Computed values

## TaCu3 [P-6m2]
HSE06 results
DOS within ~0.2 eV of EF: 0.446 states/eV per atom
average band velocity magnitude at EF: 5.628 10⁵ m/s
Hill-averaged shear modulus GH: 40.64 GPa
Young's modulus E in the Hill approximation: 110.6 GPa
c11: 187.0 GPa
c12: 127.2 GPa